Calculated properties

Task: estimate the RPA+ on HSE06's orbitals result for vacancy-assisted diffusion of substitutional sulfur on oxygen sites in tetragonal SrTiO₃ (q = +2) (remark: this method missed its lab check).
Answer: activation energy for 3D migration 1.01 eV

Task: estimate the r2SCAN result for Ru migration by the interstitial mechanism in AlN (wurtzite, charge +2) (remark: this method missed its lab check).
Answer: Em in the (0 0 1) plane 3.28 eV